Simulation summary

Formula; Method; Remark; Segregation energy relative to the equivalent site 5.7 Å below the surface (negative if this site is favored) [eV]
B in place of one Al atom 2.9 Å below the Al-terminated NiAl(100) surface; RPBE on rescaled rev-vdW-DF2 geometries; the same calculation in rev-vdW-DF2 missed its lab check on pure metals; -0.21